Calculated properties

formula & system & functional & remark & energy of the segregated solute minus that at its most stable site in bulk Mo [eV] \\
\hline
C diffusion along the Σ3(111)[1$\bar{1}$0] symmetric tilt GB in bcc Mo & - & PBEsol & the same calculation in r2SCAN missed its lab check & -2.40 \\
Cl diffusion along the Mo(110)/Ru(0001) coincidence interface & 15:16 lattice match, 24.7° rotation, strains of 3% and 0.9% in Ru & RPBE & the same calculation in r2SCAN missed its lab check; an idealized interface & -1.19 \\
N transport along the coincidence interface of Mo(110) with β-Si$_{3}$N$_{4}$(0001) & coincidence-site match of 15:2 surface cells, θ = 19.5°, Si$_{3}$N$_{4}$ strain 3.6%, 1.5% & r2SCAN & this method missed its lab check; an idealized interface & -2.03 \\
H diffusion along the coincidence interface of Mo(110) with TiN(001) & matched at 12:10 surface cells, rotated by 26.2°, TiN strained by -1.9% and -4.1% & RPBE & the same calculation in r2SCAN missed its lab check; an idealized interface & -0.89 \\